First-principles data

formula, system, functional, remark, "lattice relaxation energy in charge state +1, starting from the relaxed structure of charge state 0 [eV]", Huang–Rhys factor S for relaxation in charge state +1 from the geometry of charge state 0, "1D effective phonon energy ħΩ, charge +1, +1/0 CCD [meV]", "lattice relaxation energy in charge state 0, starting from the relaxed structure of charge state +1 [eV]", Huang–Rhys factor S for relaxation in charge state 0 from the geometry of charge state +1, "1D effective phonon energy ħΩ, charge 0, +1/0 CCD [meV]"
rutile TiO₂, "Ti-site Pt, net spin 1 μB at charge +1 and 0 μB at charge 0", HSE, depends on the cell's size; such values missed their lab check, 0.71, 18, 29, 0.94, 25, 31